Task: estimate the HSE06@PBE result for ordered Mg$_{0.5}$Cd$_{0.5}$In$_{1.5}$Al$_{0.5}$O$_{4}$ [R3m].
Answer: calculated band gap 3.2 eV

Task: estimate the MACE-MPA-0 (machine-learned potential) result for O$_{2}$SeTeZn$_{4}$ [P$\bar{4}$2m].
Answer: formation energy -0.9 eV/atom

Q: What does GGA-PBEsol give for Ge$_{2}$O$_{6}$Ti [C222]?
A: The mean distance from Ge to its 4 nearest neighbours is 1.741 Å.

Q: What does GGA-PBEsol give for neutral antisite C on the Si sublattice (CSi) (site 3 of 4) in ordered Sn$_{0.2}$Si$_{0.8}$C [R3m] (calculated in a cell of 40 atoms)?
A: The mean outward shift of the defect site's first shell of neighbours is -0.192 Å and the largest shift of a host atom is 0.217 Å.

Task: estimate the r²SCAN result for a neutral H interstitial in TiNbAl6 [C2/m] (24-atom cell).
Answer: largest shift of a host atom 0.069 Å

Q: What does GGA-PBEsol give for a (0 1 0)-oriented surface of GePt$_{3}$ [C2/m] (thickness t = 7.8 Å)?
A: The mean distance to the nearest neighbour is 2.461 Å, the distance between the film's outermost nuclei is 7.192 Å and the shortest distance between two atoms is 2.395 Å.

Task: estimate the GGA-PBE result for a (0 1 0)-oriented surface of ordered Sc$_{0.4}$In$_{0.4}$Al$_{0.2}$N [Imm2] (thickness t = 4.6 Å).
Answer: ionization energy 4.0 eV

Q: What does MACE-MPA-0 (machine-learned potential) give for a (1 1 0)-oriented surface of B2 FeRh (thickness t = 4.3 Å)?
A: The surface energy is 1.8 J/m2.

Q: What does PET-OMat-S (machine-learned potential) give for a neutral Ge-site vacancy (VGe) in GeSi$_{5}$ [P3m1] (24-atom cell, Ge-rich growth conditions)?
A: The formation energy is 3.4 eV.

Task: estimate the PBE+D4+U result for NaCl-type GdS (remark: not the ground state).
Answer: net magnetic moment 3.6 μB/atom

Q: What does SevenNet-l3i5 (machine-learned potential) give for a neutral Nb-site vacancy (VNb) in A15 Nb$_{3}$Sn (32-atom cell, Nb-rich growth conditions)?
A: The formation energy is 1.7 eV.

Q: What does GGA-PBEsol give for the (001) surface of Mg2MnB6 [C2/m] (18.4 Å film)?
A: The mean distance to the nearest neighbour is 1.915 Å, the distance between the film's outermost nuclei is 16.62 Å and the shortest distance between two atoms is 1.618 Å.

Task: estimate the HSE06@PBE result for an isolated sheet of α-OPb (3L).
Answer: electron affinity 2.4 eV

Q: What does SevenNet-l3i5 (machine-learned potential) give for a (1 0 0)-oriented surface of MnNaP [P4/nmm] (thickness t = 5.6 Å)?
A: The surface energy is 0.9 J/m2.

Q: What does GGA-PBEsol give for a neutral Ge-site vacancy (VGe) in GeNiPdSi [P2$_{1}$/m] (calculated in a cell of 32 atoms)?
A: The density of states within about 0.4 eV of the Fermi level is 0.345 states/eV per atom.

Task: estimate the GGA-PBEsol result for neutral antisite Nb on the Al sublattice (NbAl) in Al$_{2}$NbRu$_{4}$Ti [R$\bar{3}$m] (32-atom supercell, elemental reference states).
Answer: formation energy 0.5 eV